| Compound | Space group | Case | Theory | Lowest zone-center optical phonon frequency (negative if imaginary) [1/cm] |
|---|---|---|---|---|
| Ge2Y2Te5 | #164 | +1.5% biaxial strain parallel to (0001) | rVV10 | -57.95 |
| hafnium diselenide | #14 | -2% biaxial strain parallel to (100) | r²SCAN | 55.82 |
| Hg4MgS5 | #119 | - | r²SCAN | 18.34 |
| In8PdAu | #21 | - | PBEsol | 31.75 |
| Sr3Rh2O7 | I4/mmm | - | MACE-MPA-0 (machine-learned potential) | -60.16 |
| AlIn4P5 | #44 | - | PET-OMat-S (machine-learned potential) | 56.51 |
| bismuth thiophosphate | #82 | keeping the InPS4 lattice | PBEsol | 32.58 |
| BiSn2ScO6 | #123 | - | MACE-MPA-0 (machine-learned potential) | -194.8 |
| BP | - | sheet | r2SCAN+D3(BJ) | 310.1 |
| InAu | #123 | under uniaxial strain of +3% in the [001] direction | PBE | 51.44 |
| CdI2-type tin diselenide | - | under uniaxial strain of -3% in the [1-100] direction | SevenNet-0+D3(BJ) (machine-learned potential) | 118.3 |
| Hg2SSe | #156 | - | PBEsol | 21.94 |
| MgHg4Te5 | #44 | - | MACE-MPA-0+D3(BJ) (machine-learned potential) | 20.10 |
| CuSrOS | #63 | - | MACE-MPA-0 (machine-learned potential) | 49.55 |
| NbKH3 | #221 | +2% biaxial strain parallel to (111) | PBEsol | 170.2 |
| Ga2InN3 | #119 | under uniaxial strain of -1% in the [001] direction | PET-OMat-S (machine-learned potential) | 125.1 |